Calculated properties

gaseous SiH(NsBu2), name: (di-sec-butylamido)hydridosilicon; binary-encounter-Bethe (BEB) theory on G0W0 levels//ωB97X-D3(BJ) (remark: not checked against measurements); electron-impact ionization rate coefficient (Maxwellian electrons, kT = 2 eV) 9.8e-16 m³/s; electron-impact ionization rate coefficient (Maxwellian electrons, kT = 3 eV) 7e-15 m³/s; electron-impact ionization rate coefficient (Maxwellian electrons, kT = 5 eV) 4.3e-14 m³/s; electron-impact ionization rate coefficient (Maxwellian electrons, kT = 10 eV) 2.1e-13 m³/s
gaseous InMe3(CO), name: carbonyltrimethylindium; binary-encounter-Bethe (BEB) theory on G0W0 levels//ωB97X-D3(BJ) (remark: not checked against measurements); electron-impact ionization rate coefficient (Maxwellian electrons, kT = 2 eV) 5.4e-16 m³/s; electron-impact ionization rate coefficient (Maxwellian electrons, kT = 3 eV) 3.9e-15 m³/s; electron-impact ionization rate coefficient (Maxwellian electrons, kT = 5 eV) 2.4e-14 m³/s; electron-impact ionization rate coefficient (Maxwellian electrons, kT = 10 eV) 1.2e-13 m³/s